Computed values

formula & symmetry & functional & average Ir-site bond length (10 nearest neighbors) [Å] \\
\hline
Ir4SiGe3 & Cm & DFT (PBEsol) & 2.663 \\
monoclinic ordered IrGe0.125Si0.875 & Cm & DFT (PBEsol) & 2.654 \\
monoclinic Ir1 Ni2 Pt1 Si4 & Pm & DFT (PBE) & 2.607 \\
Ir3PdGeSi3 & Pm & DFT (LDA) & 2.640 \\
monoclinic Ge2 Ir3 Pd1 Si2 & Pm & DFT (PBE) & 2.695 \\